Sr2AuSbO6 (C2/m), on the lattice of Sr2AuBiO6 | r²SCAN | ⟨d$_{NN}$⟩: 2.092 angstrom | mean distance between the antimony site and the 6 closest atoms: 2.027 angstrom
VTaMnGe (F-43m), on the lattice of VCrMnGe | r²SCAN | ⟨d$_{NN}$⟩: 2.524 angstrom | mean distance between the tantalum site and the 8 closest atoms: 2.524 angstrom
YZrTiNi$_9$ (R3m, no. 160), +2% (0001) biaxial strain, out-of-plane dimension fixed | r²SCAN | ⟨d$_{NN}$⟩: 2.490 angstrom | shortest bond length from Ti to its first coordination sphere: 2.748 angstrom | maximum first-shell Ti–neighbour separation r$_{max}$: 3.233 angstrom
C$_3$H$_9$ClSi (P2$_1$/m, no. 11), +3% (100) biaxial strain, out-of-plane dimension fixed | HSE06+D3 | ⟨d$_{NN}$⟩: 1.219 angstrom | shortest bond length from Cl to its first coordination sphere: 2.100 angstrom | maximum first-shell Cl–neighbour separation r$_{max}$: 2.100 angstrom
ordered Ga$_{0.4}$Al$_{0.6}$N (Imm2, no. 44), sheared by +6.75% between the [001] and [100] axes | HSE | ⟨d$_{NN}$⟩: 1.881 angstrom | shortest bond length from Al to its first coordination sphere: 1.865 angstrom | maximum first-shell Al–neighbour separation r$_{max}$: 1.925 angstrom
ordered Mg$_{0.125}$Zn$_{0.875}$S$_{0.875}$Se$_{0.125}$ (P3m1, no. 156), constrained to the CdZn$_7$S$_7$Se lattice | r²SCAN | ⟨d$_{NN}$⟩: 2.363 angstrom | mean distance between the magnesium site and the 4 closest atoms: 2.477 angstrom
La2P (I4/mmm), -2.25% biaxial strain in the (001) plane, other dimensions held | r²SCAN | ⟨d$_{NN}$⟩: 3.077 angstrom | shortest bond length from La to its first coordination sphere: 3.035 angstrom | maximum first-shell La–neighbour separation r$_{max}$: 3.170 angstrom
Rh$_5$Al$_3$ (Cmmm, no. 65), +2% (010) biaxial strain, out-of-plane dimension fixed | r²SCAN | ⟨d$_{NN}$⟩: 2.595 angstrom | shortest bond length from Rh to its first coordination sphere: 2.547 angstrom | maximum first-shell Rh–neighbour separation r$_{max}$: 3.250 angstrom
TiPt4S4Se6 (P3m1), +4.5% shear strain between [1-100] and [0001] | r²SCAN+D3(BJ) | ⟨d$_{NN}$⟩: 2.462 angstrom | shortest bond length from S to its first coordination sphere: 2.400 angstrom | maximum first-shell S–neighbour separation r$_{max}$: 2.448 angstrom
NaCrO2 (C2/m), on the lattice of InCrO2 | GGA-PBEsol | ⟨d$_{NN}$⟩: 2.060 angstrom | mean distance between the sodium site and the 2 closest atoms: 2.234 angstrom
Ti$_6$CoPt (I4/mmm, no. 139), +2% (001) biaxial strain, out-of-plane dimension fixed | r²SCAN | ⟨d$_{NN}$⟩: 2.726 angstrom | shortest bond length from Co to its first coordination sphere: 2.690 angstrom | maximum first-shell Co–neighbour separation r$_{max}$: 2.690 angstrom
Co$_3$AgNi$_4$ (P4/mmm, no. 123), constrained to the Co$_3$CuNi$_4$ lattice | r²SCAN | ⟨d$_{NN}$⟩: 2.414 angstrom | mean distance between the silver site and the 12 closest atoms: 2.601 angstrom
MgTa2O6 (C2/m), on the lattice of MgV2O6 | r²SCAN | ⟨d$_{NN}$⟩: 1.842 angstrom | mean distance between the tantalum site and the 5 closest atoms: 1.934 angstrom
NpCuSbO (P4/nmm, no. 129), sheared by +5.4% between the [110] and [001] axes | GGA-PBEsol | ⟨d$_{NN}$⟩: 2.417 angstrom | shortest bond length from Cu to its first coordination sphere: 2.558 angstrom | maximum first-shell Cu–neighbour separation r$_{max}$: 2.978 angstrom
Pb$_4$MnSe$_2$Te$_3$ (I4mm, no. 107), +2.4% (001) biaxial strain, out-of-plane dimension fixed | HSE (remark: not the ground state) | ⟨d$_{NN}$⟩: 2.958 angstrom | shortest bond length from Mn to its first coordination sphere: 2.627 angstrom | maximum first-shell Mn–neighbour separation r$_{max}$: 3.230 angstrom
Mn$_2$CoIn (F$\bar{4}$3m, no. 216), +2.4% (001) biaxial strain, out-of-plane dimension fixed | GGA-PBEsol (remark: doubtful) | ⟨d$_{NN}$⟩: 2.623 angstrom | shortest bond length from Co to its first coordination sphere: 2.623 angstrom | maximum first-shell Co–neighbour separation r$_{max}$: 2.623 angstrom
ordered Mg$_{0.4}$Hg$_{0.4}$Zn$_{0.2}$Se (Imm2, no. 44), constrained to the Mg$_2$Cd$_2$ZnSe$_5$ lattice | GGA-PBEsol | ⟨d$_{NN}$⟩: 2.544 angstrom | mean distance between the mercury site and the 4 closest atoms: 2.641 angstrom
Ca$_2$NiN$_2$ (I4/mmm, no. 139), sheared by +2.4% between the [001] and [110] axes | HSE | ⟨d$_{NN}$⟩: 2.032 angstrom | shortest bond length from Ca to its first coordination sphere: 2.460 angstrom | maximum first-shell Ca–neighbour separation r$_{max}$: 2.528 angstrom
BaNi$_3$Si (P4/nmm, no. 129), constrained to the BaAu$_3$Si lattice | r²SCAN | ⟨d$_{NN}$⟩: 2.589 angstrom | Ni-site bond distance averaged over the first neighbor shell: 2.466 angstrom
GeSc$_2$S$_4$ (C2/m, no. 12), constrained to the GeIn$_2$S$_4$ lattice | r²SCAN | ⟨d$_{NN}$⟩: 2.585 angstrom | mean distance between the scandium site and the 6 closest atoms: 2.626 angstrom
ordered In$_{0.75}$Ga$_{0.25}$P$_{0.25}$Sb$_{0.75}$ (Pm, no. 6), constrained to the In$_3$GaAsSb$_3$ lattice | r²SCAN | ⟨d$_{NN}$⟩: 2.646 angstrom | mean distance between the phosphorus site and the 4 closest atoms: 2.587 angstrom
Mo$_2$Cr$_2$C$_3$ (C2/m, no. 12), +1.5% strain along the [010] axis, no transverse cell relaxation | r²SCAN | ⟨d$_{NN}$⟩: 1.999 angstrom | shortest bond length from C to its first coordination sphere: 1.956 angstrom | maximum first-shell C–neighbour separation r$_{max}$: 2.199 angstrom
NbMoS4, sheet, +4% biaxial strain in its plane | r²SCAN | ⟨d$_{NN}$⟩: 2.456 angstrom | thickness excluding van der Waals radii: 3.022 angstrom | shortest bond length from S to its first coordination sphere: 2.446 angstrom | maximum first-shell S–neighbour separation r$_{max}$: 2.517 angstrom
GaAl$_2$Bi$_3$ (P3m1, no. 156), constrained to the GaAl$_2$Sb$_3$ lattice | r²SCAN | ⟨d$_{NN}$⟩: 2.669 angstrom | mean distance between the bismuth site and the 4 closest atoms: 2.670 angstrom